DFT-HSE06 run on ZnPb3Te4 (P-43m, no. 215) finished: volume = 43 A^3/atom